Computed values

| compound | symmetry | functional | bulk modulus B [GPa] |
|---|---|---|---|
| Ge2SiZr6 | P-62m | r²SCAN | 128 |
| GaIn2Pt2 | Immm | r²SCAN | 131 |
| Cs2CuCl7 | I4/mmm | r2SCAN+rVV10 | 19 |
| AlAu4CaSc2 | R-3m | r²SCAN | 72 |